Calculations on HZO (space group I-4m2) (under biaxial strain of +1.5% in the (001) plane, other dimensions fixed) with TASK yield a calculated direct band gap of 5.405 eV. Calculations on IrNiCu2 (space group Pmm2) with DFT-PBEsol yield a formation enthalpy of 0.10 eV atom⁻¹.